Computed values

ωB97M-V//ωB97X-D3(BJ) run on gaseous LaCp(SiH3), name: (cyclopentadienyl)(silyl)lanthanum (remark: not checked against measurements) finished: adiabatic ionization energy (the cation is rearranged) = 4.76 eV
CCSD(T)//ωB97X-D3(BJ) run on gaseous BCl2(NC4H8), name: dichloro(pyrrolidino)borane (remark: not checked against measurements) finished: adiabatic ionization energy = 8.94 eV
ωB97M-V//ωB97X-D3(BJ) run on gaseous SeH(NiPr2), name: (diisopropylamido)hydridoselenium (remark: not checked against measurements; the ion is at best metastable) finished: adiabatic ionization energy = 7.25 eV
ωB97M-V//ωB97X-D3(BJ) run on gaseous YCl(NEt2), name: chloro(diethylamido)yttrium (remark: not checked against measurements) finished: adiabatic ionization energy (the cation is rearranged) = 5.44 eV
r²SCAN-D4//ωB97X-D3(BJ) run on gaseous Te(NH2)(NEt2), name: amido(diethylamido)tellurium (remark: not checked against measurements; the ion is at best metastable) finished: adiabatic ionization energy = 6.77 eV
ωB97M-V//ωB97X-D3(BJ) run on gaseous GeMe2(dmp), name: (3-dimethylaminopropyl)dimethylgermanium (remark: not checked against measurements) finished: adiabatic ionization energy = 4.04 eV
PBE0-D3(BJ)//ωB97X-D3(BJ) run on gaseous BMe2(NiPr2), name: (diisopropylamino)dimethylborane (remark: not checked against measurements) finished: adiabatic ionization energy = 7.69 eV
ωB97M-V//ωB97X-D3(BJ) run on gaseous Ti(CH2tBu)Cl2, name: dichloro(neopentyl)titanium (remark: not checked against measurements) finished: adiabatic ionization energy (the cation is rearranged) = 7.14 eV
ωB97M-V//ωB97X-D3(BJ) run on gaseous RuH(iPr-amd)(CO), name: carbonyl(N,N'-diisopropylacetamidinato)hydridoruthenium (remark: not checked against measurements) finished: adiabatic ionization energy = 6.62 eV
B2GP-PLYP-D3(BJ)//ωB97X-D3(BJ) run on gaseous MnCp(CO)2(OH2), name: aquadicarbonyl(cyclopentadienyl)manganese (remark: not checked against measurements; the double hybrid and the other functionals disagree) finished: adiabatic ionization energy = 7.15 eV
r²SCAN-D4//ωB97X-D3(BJ) run on gaseous VCl3(NHtBu), name: (tert-butylamido)trichlorovanadium (remark: not checked against measurements; the double hybrid and the other functionals disagree; the ion is at best metastable) finished: adiabatic ionization energy = 7.90 eV
CCSD(T)//ωB97X-D3(BJ) run on gaseous GaMe2(iBu), name: isobutyldimethylgallium (remark: not checked against measurements) finished: adiabatic ionization energy = 8.14 eV
B2GP-PLYP-D3(BJ)//ωB97X-D3(BJ) run on gaseous SeCl(NHtBu), name: (tert-butylamido)chloroselenium (remark: not checked against measurements; the ion is at best metastable) finished: adiabatic ionization energy = 8.06 eV
CCSD(T)//ωB97X-D3(BJ) run on gaseous ZnMe(tBu), name: (tert-butyl)(methyl)zinc (remark: not checked against measurements) finished: adiabatic ionization energy = 7.87 eV
ωB97M-V//ωB97X-D3(BJ) run on gaseous BMe2(OMe2), name: (dimethyl ether)dimethylboron (remark: not checked against measurements) finished: adiabatic ionization energy = 4.05 eV
ωB97M-V//ωB97X-D3(BJ) run on gaseous SnCl2(NMe2), name: dichloro(dimethylamido)tin (remark: not checked against measurements; the ion is at best metastable) finished: adiabatic ionization energy = 7.99 eV